Calculated properties

Crystal	Space group	System	Theory	Remark	Result
BS2	P21/c	Ge substituting for B (site 2 of 2), 1 in 8	DFT-LDA	doubtful	net μ_spin per cell 0.075 μ_B; maximum local spin moment 0.015 μ_B
ZrBr2I2	P-1	neutral Cu interstitial, 30-atom cell	r²SCAN+D3(BJ)	-	net μ_spin per cell 1 μ_B; maximum local spin moment 0.282 μ_B
hexagonal MgZn₂S₃	#186	neutral Zn vacancy (site 2 of 2), 36-atom supercell	DFT (PBEsol)	doubtful: the moment doesn't fit the electron count, so bands are partly filled on this k-mesh	net μ_spin per cell 0.947 μ_B; maximum local spin moment 0.245 μ_B
Rb3NbSe3Te	R3m	neutral Nb vacancy, 32-atom cell	DFT (PBEsol)	-	net μ_spin per cell 1 μ_B; maximum local spin moment 0.223 μ_B
tetragonal BaAg₂CuF₈	#82	neutral Ag vacancy (4-fold site), 24-atom supercell	DFT (r2SCAN)	-	net μ_spin per cell 1 μ_B; maximum local spin moment 0.426 μ_B
fergusonite YNbO₄	#15	Zn incorporated on the Nb sublattice, 1 out of 4	BLYP	-	net μ_spin per cell 3 μ_B; maximum local spin moment 0.745 μ_B
cubic K₃TeH	#221	neutral K vacancy, 40-atom supercell	DFT-LDA	doubtful	net μ_spin per cell 0.005 μ_B; maximum local spin moment 0.001 μ_B
tetragonal ordered LiIn₀.₅Al₀.₅Se₂	#121	Ge incorporated on the In sublattice, 1 out of 4	DFT (r2SCAN)	doubtful	net μ_spin per cell 0.111 μ_B; maximum local spin moment 0.021 μ_B
Y2S2Se	Immm	P substituting for S, 1 in 14	DFT (r2SCAN)	-	net μ_spin per cell 1 μ_B
3R delafossite YCuO₂	-	P incorporated on the O sublattice, 1 out of 26	DD-RSH-CAM	-	net μ_spin per cell 1 μ_B; maximum local spin moment 0.315 μ_B
orthorhombic CaTiO3	Pnma	As substituting for O (5-fold site), 1 in 24	BEEF-vdW	-	net μ_spin per cell 1 μ_B; maximum local spin moment 0.336 μ_B
monoclinic GaAl₃N₃P	#6	Cd incorporated on the Ga sublattice, 1 out of 4	DFT (r2SCAN)	doubtful	net μ_spin per cell 0.250 μ_B; maximum local spin moment 0.039 μ_B
triclinic ordered W₀.₅Mo₀.₅S₀.₂₅Te₁.₇₅	#1	neutral Mo interstitial, 24-atom supercell	DFT (r2SCAN)	doubtful: the moment doesn't fit the electron count, so bands are partly filled on this k-mesh	net μ_spin per cell 0.889 μ_B; maximum local spin moment 0.598 μ_B
tetragonal Na₂H₄AlO₄Cl	#129	N incorporated on the O sublattice, 1 out of 16	DFT (r2SCAN)	-	net μ_spin per cell 1 μ_B; maximum local spin moment 0.601 μ_B
rhombohedral In₄Ga₃P₂As₅	#160	neutral As vacancy (site 1 of 5), 42-atom supercell	DFT-LDA	doubtful: the moment doesn't fit the electron count, so bands are partly filled on this k-mesh	net μ_spin per cell 0.700 μ_B; maximum local spin moment 0.146 μ_B
monoclinic Zn₃Ta₂O₈	#15	Pd incorporated on the Ta sublattice, 1 out of 4	r²SCAN+rVV10	-	net μ_spin per cell 1 μ_B; maximum local spin moment 0.407 μ_B
tetragonal KNbO₃	-	Ge incorporated on the Nb sublattice, 1 out of 8	DFT (r2SCAN)	-	net μ_spin per cell 1 μ_B; maximum local spin moment 0.162 μ_B
orthorhombic CaHfO₃	-	N incorporated on the O sublattice (next to 2 Ca and 2 Hf), 1 out of 24	DFT (PBEsol)	-	net μ_spin per cell 1 μ_B; maximum local spin moment 0.639 μ_B
rhombohedral MgZn₆S₇	#160	neutral Zn vacancy (site 4 of 6), 42-atom supercell	TM	doubtful: the moment doesn't fit the electron count, so bands are partly filled on this k-mesh	net μ_spin per cell 0.979 μ_B; maximum local spin moment 0.168 μ_B
α-Si₃N₄	#159	Ag incorporated on the Si sublattice (site 1 of 2), 1 out of 24	BLYP	-	net μ_spin per cell 1 μ_B; maximum local spin moment 0.282 μ_B
AgIn5S4Se4	P-42m	P substituting for Se, 1 in 8	DFT (PBEsol)	doubtful: the k-mesh, or the interpolation on it, may be too coarse	net μ_spin per cell 0.291 μ_B; maximum local spin moment 0.083 μ_B
orthorhombic BaTiO₃	#38	Lu incorporated on the Ba sublattice, with 25% lutetium	hybrid DFT (HSE06)	doubtful	net μ_spin per cell 0.250 μ_B; maximum local spin moment 0.073 μ_B
monoclinic GeSH₂	#8	neutral H vacancy (site 1 of 2), 36-atom supercell	DFT-LDA	-	net μ_spin per cell 1 μ_B; maximum local spin moment 0.589 μ_B
cubic Ni₇Zn	#225	neutral Zn on the Ni site (next to 10 Ni and 2 Zn), 32-atom supercell	HISS	doubtful: the cells may be in different spin or electronic states, so their differences needn't come from the stated change	net μ_spin per cell 19.82 μ_B; maximum local spin moment 0.999 μ_B
Fe2MnSnN	P4/mmm	Ga substituting for Sn, 12.5% Ga	hybrid DFT (HSE06)	doubtful	net μ_spin per cell 37.41 μ_B; maximum local spin moment 3.379 μ_B
ferroelectric LiTaO3	R3c	Sc substituting for Li, 1 in 8	r²SCAN+rVV10	doubtful: the moment doesn't fit the electron count, so bands are partly filled on this k-mesh	net μ_spin per cell 0.741 μ_B; maximum local spin moment 0.121 μ_B
rhombohedral ordered Sc₀.₅Al₀.₅N	#160	S incorporated on the N sublattice (next to 4 Sc), 1 out of 16	DFT-LDA	-	net μ_spin per cell 1 μ_B; maximum local spin moment 0.215 μ_B
SiWO5	C2/c	B substituting for Si, 1 in 4	TASK	-	net μ_spin per cell 1.003 μ_B; maximum local spin moment 0.118 μ_B
cuprite (Cu₂O)	-	Bi incorporated on the Cu sublattice, 1 out of 16	r²SCAN+D3(BJ)-ATM	doubtful: the moment doesn't fit the electron count, so bands are partly filled on this k-mesh	net μ_spin per cell 1.852 μ_B; maximum local spin moment 0.217 μ_B
triclinic Y₃TaO₇	#2	F incorporated on the O sublattice (site 4 of 7), 1 out of 28	AK13	-	net μ_spin per cell 0.999 μ_B; maximum local spin moment 0.407 μ_B
o-HfO₂	#29	Br incorporated on the O sublattice (3-fold site), 1 out of 16	DFT (PBEsol)	-	net μ_spin per cell 0.995 μ_B; maximum local spin moment 0.173 μ_B
In4Al3P3As4	Cm	Hg substituting for Al (site 2 of 3), 1 in 9	DFT-LDA	doubtful	net μ_spin per cell 0.000 μ_B; maximum local spin moment 0.000 μ_B